1. the gas-phase reaction [BH2(vinyl)]2 → 2 BH2(vinyl): a collision-limit estimate on ωB97M-V//PBE0-D3(BJ) (remark: not checked against measurements) upper-limit estimate of log10(k∞ / s⁻¹) at T = 200 °C 6.4, upper-limit estimate of log10(k∞ / s⁻¹) at T = 300 °C 8.7, upper-limit estimate of log10(k∞ / s⁻¹) at T = 400 °C 10.3
2. gas-phase reaction HfEt(OMe)3 → Hf(OMe)3 + Et: a collision-limit estimate on CCSD(T)//PBE0-D3(BJ) (remark: not checked against measurements) upper-limit estimate of log10(k∞ / s⁻¹) at T = 200 °C -11.6, upper-limit estimate of log10(k∞ / s⁻¹) at T = 300 °C -5.9, upper-limit estimate of log10(k∞ / s⁻¹) at T = 400 °C -1.9
3. gas-phase reaction IrBr2 → IrBr + Br: a collision-limit estimate on CCSD(T)//PBE0-D3(BJ) (remark: not checked against measurements; spin-orbit coupling is treated only roughly) upper-limit estimate of log10(k∞ / s⁻¹) at T = 200 °C -20.4, upper-limit estimate of log10(k∞ / s⁻¹) at T = 300 °C -13.9, upper-limit estimate of log10(k∞ / s⁻¹) at T = 400 °C -9.3
4. gas-phase reaction Si(CH2tBu)(OMe)3 → Si(OMe)3 + CH2tBu: a collision-limit estimate on r2SCAN-D4//PBE0-D3(BJ) (remark: not checked against measurements) upper-limit estimate of log10(k∞ / s⁻¹) at T = 200 °C -18.7, upper-limit estimate of log10(k∞ / s⁻¹) at T = 300 °C -11.8, upper-limit estimate of log10(k∞ / s⁻¹) at T = 400 °C -6.9
5. the gas-phase reaction ZrPh4 → ZrPh3 + Ph: a collision-limit estimate on r2SCAN-D4//PBE0-D3(BJ) (remark: not checked against measurements) upper-limit estimate of log10(k∞ / s⁻¹) at T = 200 °C -16.2, upper-limit estimate of log10(k∞ / s⁻¹) at T = 300 °C -9.9, upper-limit estimate of log10(k∞ / s⁻¹) at T = 400 °C -5.5
6. the gas-phase reaction Mg(tBu)2 → Mg(tBu) + tBu: a collision-limit estimate on ωB97M(2)//PBE0-D3(BJ) (remark: not checked against measurements) upper-limit estimate of log10(k∞ / s⁻¹) at T = 200 °C -1.7, upper-limit estimate of log10(k∞ / s⁻¹) at T = 300 °C 2.1, upper-limit estimate of log10(k∞ / s⁻¹) at T = 400 °C 4.7
7. gas-phase reaction Rh(MeCp)(C2H4)2 → Rh(C2H4)2 + MeCp: a collision-limit estimate on CCSD(T)//PBE0-D3(BJ) (remark: not checked against measurements) upper-limit estimate of log10(k∞ / s⁻¹) at T = 200 °C -19.8, upper-limit estimate of log10(k∞ / s⁻¹) at T = 300 °C -12.8, upper-limit estimate of log10(k∞ / s⁻¹) at T = 400 °C -7.9
8. gas-phase reaction ZrBr(OMe)3 → ZrBr(OMe)2 + OMe: a collision-limit estimate on ωB97M(2)//PBE0-D3(BJ) (remark: not checked against measurements) upper-limit estimate of log10(k∞ / s⁻¹) at T = 200 °C -33.0, upper-limit estimate of log10(k∞ / s⁻¹) at T = 300 °C -23.8, upper-limit estimate of log10(k∞ / s⁻¹) at T = 400 °C -17.4
9. gas-phase reaction RhCp(CO)(py) → RhCp(py) + CO, py: pyridine: a collision-limit estimate on ωB97M-V//PBE0-D3(BJ) (remark: not checked against measurements) upper-limit estimate of log10(k∞ / s⁻¹) at T = 200 °C 3.9, upper-limit estimate of log10(k∞ / s⁻¹) at T = 300 °C 6.3, upper-limit estimate of log10(k∞ / s⁻¹) at T = 400 °C 7.9
10. gas-phase reaction ScCp2(SiMe3) → ScCp2 + SiMe3: a collision-limit estimate on ωB97M-V//PBE0-D3(BJ) (remark: not checked against measurements) upper-limit estimate of log10(k∞ / s⁻¹) at T = 200 °C -4.7, upper-limit estimate of log10(k∞ / s⁻¹) at T = 300 °C -0.5, upper-limit estimate of log10(k∞ / s⁻¹) at T = 400 °C 2.5
11. gas-phase reaction Ta(NEt)(NH2)3 → Ta(NEt)(NH2)2 + NH2: a collision-limit estimate on PBE0-D3(BJ) (remark: not checked against measurements) upper-limit estimate of log10(k∞ / s⁻¹) at T = 200 °C -27.7, upper-limit estimate of log10(k∞ / s⁻¹) at T = 300 °C -19.8, upper-limit estimate of log10(k∞ / s⁻¹) at T = 400 °C -14.3
12. gas-phase reaction GeCl2(PH3) → GeCl2 + PH3: a collision-limit estimate on PBE0-D3(BJ) (remark: not checked against measurements) upper-limit estimate of log10(k∞ / s⁻¹) at T = 200 °C 11.5, upper-limit estimate of log10(k∞ / s⁻¹) at T = 300 °C 12.4, upper-limit estimate of log10(k∞ / s⁻¹) at T = 400 °C 13.1
13. gas-phase reaction BH2(SiH3) → BH2 + SiH3: a collision-limit estimate on CCSD(T)//PBE0-D3(BJ) (remark: not checked against measurements) upper-limit estimate of log10(k∞ / s⁻¹) at T = 200 °C -21.8, upper-limit estimate of log10(k∞ / s⁻¹) at T = 300 °C -15.0, upper-limit estimate of log10(k∞ / s⁻¹) at T = 400 °C -10.2
14. gas-phase reaction Pd(MeCp)(allyl) → Pd(MeCp) + allyl: a collision-limit estimate on CCSD(T)//PBE0-D3(BJ) (remark: not checked against measurements; the program warned about an electronic state) upper-limit estimate of log10(k∞ / s⁻¹) at T = 200 °C -16.0, upper-limit estimate of log10(k∞ / s⁻¹) at T = 300 °C -9.7, upper-limit estimate of log10(k∞ / s⁻¹) at T = 400 °C -5.2
15. gas-phase reaction [Mg(NEt2)2]2 → 2 Mg(NEt2)2: a collision-limit estimate on ωB97M(2)//PBE0-D3(BJ) (remark: not checked against measurements) upper-limit estimate of log10(k∞ / s⁻¹) at T = 200 °C -3.8, upper-limit estimate of log10(k∞ / s⁻¹) at T = 300 °C 0.5, upper-limit estimate of log10(k∞ / s⁻¹) at T = 400 °C 3.5
16. the gas-phase reaction [GaH3]2 → 2 GaH3: a collision-limit estimate on r2SCAN-D4//PBE0-D3(BJ) (remark: not checked against measurements) upper-limit estimate of log10(k∞ / s⁻¹) at T = 200 °C 3.7, upper-limit estimate of log10(k∞ / s⁻¹) at T = 300 °C 5.9, upper-limit estimate of log10(k∞ / s⁻¹) at T = 400 °C 7.5
17. gas-phase reaction Rh(Me-amd)3 → Rh(Me-amd)2 + Me-amd, Me-amd: N,N'-dimethylacetamidinato: a collision-limit estimate on PBE0-D3(BJ) (remark: not checked against measurements) upper-limit estimate of log10(k∞ / s⁻¹) at T = 200 °C -4.8, upper-limit estimate of log10(k∞ / s⁻¹) at T = 300 °C -0.2, upper-limit estimate of log10(k∞ / s⁻¹) at T = 400 °C 2.9
18. the gas-phase reaction Y(iPr-fmd)3 → Y(iPr-fmd)2 + iPr-fmd, iPr-fmd: N,N'-diisopropylformamidinato: a collision-limit estimate on ωB97M-V//PBE0-D3(BJ) (remark: not checked against measurements; the functionals disagree widely) upper-limit estimate of log10(k∞ / s⁻¹) at T = 200 °C -34.7, upper-limit estimate of log10(k∞ / s⁻¹) at T = 300 °C -24.5, upper-limit estimate of log10(k∞ / s⁻¹) at T = 400 °C -17.4
19. gas-phase reaction HfCl2(NMe2)2 → HfCl(NMe2)2 + Cl: a collision-limit estimate on ωB97M(2)//PBE0-D3(BJ) (remark: not checked against measurements) upper-limit estimate of log10(k∞ / s⁻¹) at T = 200 °C -41.7, upper-limit estimate of log10(k∞ / s⁻¹) at T = 300 °C -31.5, upper-limit estimate of log10(k∞ / s⁻¹) at T = 400 °C -24.3
20. gas-phase reaction SiF3(OiPr) → SiF2(OiPr) + F: a collision-limit estimate on CCSD(T)//PBE0-D3(BJ) (remark: not checked against measurements) upper-limit estimate of log10(k∞ / s⁻¹) at T = 200 °C -58.2, upper-limit estimate of log10(k∞ / s⁻¹) at T = 300 °C -45.0, upper-limit estimate of log10(k∞ / s⁻¹) at T = 400 °C -35.7
21. gas-phase reaction BeMe2 → BeMe + Me: a collision-limit estimate on r2SCAN-D4//PBE0-D3(BJ) (remark: not checked against measurements) upper-limit estimate of log10(k∞ / s⁻¹) at T = 200 °C -22.3, upper-limit estimate of log10(k∞ / s⁻¹) at T = 300 °C -15.3, upper-limit estimate of log10(k∞ / s⁻¹) at T = 400 °C -10.4
22. gas-phase reaction GeH2F2 → GeH2F + F: a collision-limit estimate on ωB97M-V//PBE0-D3(BJ) (remark: not checked against measurements) upper-limit estimate of log10(k∞ / s⁻¹) at T = 200 °C -41.4, upper-limit estimate of log10(k∞ / s⁻¹) at T = 300 °C -31.1, upper-limit estimate of log10(k∞ / s⁻¹) at T = 400 °C -23.9
23. gas-phase reaction SeI → Se + I: a collision-limit estimate on PBE0-D3(BJ) (remark: not checked against measurements; spin-orbit coupling is treated only roughly) upper-limit estimate of log10(k∞ / s⁻¹) at T = 200 °C -7.7, upper-limit estimate of log10(k∞ / s⁻¹) at T = 300 °C -3.9, upper-limit estimate of log10(k∞ / s⁻¹) at T = 400 °C -1.1
24. gas-phase reaction TiCl(OH)3 → TiCl(OH)2 + OH: a collision-limit estimate on CCSD(T)//PBE0-D3(BJ) (remark: not checked against measurements) upper-limit estimate of log10(k∞ / s⁻¹) at T = 200 °C -29.5, upper-limit estimate of log10(k∞ / s⁻¹) at T = 300 °C -21.2, upper-limit estimate of log10(k∞ / s⁻¹) at T = 400 °C -15.3